| Formula | Space group | Case | Method | Remark | Result |
|---|---|---|---|---|---|
| CaAu2Zn2Ga2 | R-3m | Ag substituting for Au, 25% Ag | DFT (PBEsol) | - | density of states within about 0.4 eV of the Fermi level 0.366 states/eV per atom |
| Co2 Ge1 Si1 W1 | Cmcm, no. 63 | - | WC | - | density of states within about 0.4 eV of the Fermi level 0.819 states/eV per atom; energy of mixing from Co2WSi2 and Co2WGe2 in the I4/mmm structure 9.415 meV/atom |
| Nb1 Ru2 Ti1 | P4/mmm, no. 123 | vanadium substitutional on Nb, 1 of 8 replaced | r2SCAN meta-GGA | doubtful: the cells may differ in a second way, such as a distortion that only some of them made, so their differences needn't come from the stated change | density of states within about 0.4 eV of the Fermi level 0.738 states/eV per atom |
| Pd4Pt4Zn3 | Cm | - | r2SCAN meta-GGA | - | density of states within about 0.4 eV of the Fermi level 0.750 states/eV per atom; energy of mixing from Pd8Zn3 and Pt8Zn3 in the C2/m structure -12.47 meV/atom |
| C4 Si1 Ta1 Ti2 | P3m1, no. 156 | N substitutional on C (N_C) (next to 3 Si and 1 Ta), 1 of 16 replaced | HSE06 hybrid DFT | - | density of states within about 0.4 eV of the Fermi level 0.139 states/eV per atom |
| tetragonal Fe2B | - | O substitutional on B (O_B), doped with 12.5% oxygen | DFT (PBEsol) | - | density of states within about 0.4 eV of the Fermi level 0.815 states/eV per atom; spin polarisation near the Fermi level -18.49 %; net spin moment of the cell 30.23 μB; largest spin moment on one atom 2.113 μB |
| Mo1 Ni3 P3 W2 | Amm2, no. 38 | - | r2SCAN meta-GGA | - | density of states within about 0.4 eV of the Fermi level 0.580 states/eV per atom; energy of mixing from WNiP and MoNiP in the P-62m structure -2.397 meV/atom |
| C3 Hf6 N5 Zr2 | Cm, no. 8 | neutral N vacancy defect (v_N) (site 1 of 5), supercell of 48 atoms | HSE06 hybrid DFT | - | density of states within about 0.4 eV of the Fermi level 0.212 states/eV per atom |
| Ag2 Si2 Y1 | I4/mmm, no. 139 | Sr substitutional on Y (Sr_Y), 1 of 5 replaced | HISS | - | density of states within about 0.4 eV of the Fermi level 0.187 states/eV per atom |
| Ru5Si3 | Pbam | Sb substituting for Si (8-fold site), 1 in 12 | MVS | - | density of states within about 0.4 eV of the Fermi level 0.760 states/eV per atom |
| AuAg2Sn | I-4m2 | Pd substituting for Au, 1 in 8 | HSE06 hybrid DFT | - | density of states within about 0.4 eV of the Fermi level 0.197 states/eV per atom |
| Re1 Si1 Ta1 | P31m, no. 157 | vanadium substitutional on Ta, 1 of 9 replaced | optB86b-vdW | - | density of states within about 0.4 eV of the Fermi level 0.607 states/eV per atom |
| Fe1 Ga1 | R-3m, no. 166 | - | HSE06 hybrid DFT | - | density of states within about 0.4 eV of the Fermi level 0.258 states/eV per atom; spin polarisation near the Fermi level -52.89 %; largest spin moment on one atom 2.875 μB |
| Co7 Nb3 Ta3 | R3m, no. 160 | - | DFT (PBEsol) | - | density of states within about 0.4 eV of the Fermi level 1.226 states/eV per atom |
| In2 Pd1 Y6 | P-62m, no. 189 | Zr substitutional on Y (Zr_Y) (14-fold site), 1 of 18 replaced | DFT (PBEsol) | - | density of states within about 0.4 eV of the Fermi level 1.337 states/eV per atom |
| Ti2InS | R3m | Se substituting for S, 1 in 7 | HSEsol | - | density of states within about 0.4 eV of the Fermi level 0.515 states/eV per atom |
| C4 Nb3 Ta1 | Pm-3m, no. 221 | - | r2SCAN meta-GGA | - | density of states within about 0.4 eV of the Fermi level 0.348 states/eV per atom; energy of mixing from NbC and TaC in the Fm-3m structure 1.580 meV/atom |
| Al3 Au1 La3 Si2 | P31m, no. 157 | neutral Al-on-Si antisite (Al_Si), supercell of 27 atoms | OFR2 | - | density of states within about 0.4 eV of the Fermi level 0.457 states/eV per atom |
| TiNbAlN | P-6m2 | neutral Nb-on-Al antisite (next to 6 Al and 6 Nb), 32-atom cell | r2SCAN meta-GGA | - | density of states within about 0.4 eV of the Fermi level 0.442 states/eV per atom |
| V2Cr2GaSe8 | Imm2 | - | DFT (PBEsol) | - | density of states within about 0.4 eV of the Fermi level 0.442 states/eV per atom; spin polarisation near the Fermi level -35.39 %; largest spin moment on one atom 2.321 μB |
| alpha-Sn | - | substitutional Al dopant (Al_Sn), doped with 6.25% aluminum | OFR2 | - | density of states within about 0.4 eV of the Fermi level 0.203 states/eV per atom |
| TiTaNbCo9 | P4mm | neutral Co vacancy (next to 8 Co and 4 Nb), 48-atom cell | r2SCAN meta-GGA | - | density of states within about 0.4 eV of the Fermi level 0.988 states/eV per atom |
| S1 Sb3 Te4 Y8 | R-3m, no. 166 | Ge substitutional on Sb (Ge_Sb), 1 of 6 replaced | HSE06 hybrid DFT | - | density of states within about 0.4 eV of the Fermi level 0.357 states/eV per atom |
| As2 Bi1 Sb1 | Pm, no. 6 | Sn substitutional on As (Sn_As) (next to 2 Bi and 4 Sb), 1 of 16 replaced | HSE06 hybrid DFT | - | density of states within about 0.4 eV of the Fermi level 0.138 states/eV per atom |